Q: What does PBE+D2 give for Li2HCl [R-3m, no. 166] (+3% uniaxial strain along [1-100])?
A: The orientationally averaged electronic relative permittivity εr,∞ is 3.389.

Task: estimate the PBE result for Cd2SSe [P3m1] (remark: doubtful).
Answer: orientationally averaged electronic relative permittivity εr,∞ 7.095

Task: estimate the PBEsol result for Rb4GaVF12 [P-3m1] (-1.5% uniaxial strain along [0001]) (remark: doubtful).
Answer: orientationally averaged electronic relative permittivity εr,∞ 2.303

Q: What does PBE give for HfGeO4 [P-4m2, no. 115] (remark: doubtful)?
A: The orientationally averaged electronic relative permittivity εr,∞ is 5.879.

Q: What does PBE give for ordered In0.25Al0.75N [P3m1, no. 156] (at 4 GPa)?
A: The orientationally averaged electronic relative permittivity εr,∞ is 5.241.

Task: estimate the r2SCAN result for ordered Ge1.5Si1.5N4 [Imm2, no. 44].
Answer: orientationally averaged electronic relative permittivity εr,∞ 5.704 and static refractive index n(0) averaged over directions 2.388

Q: What does r²SCAN+D3(BJ) give for ordered Sc0.25Al0.25Ga0.5N [Pm, no. 6]?
A: The orientationally averaged electronic relative permittivity εr,∞ is 5.468.

Task: estimate the PBEsol result for pyrochlore Lu2Hf2O7 [Fd-3m].
Answer: orientationally averaged electronic relative permittivity εr,∞ 4.714, static refractive index n(0) averaged over directions 2.171 and birefringence Δn (ne − no) 0.000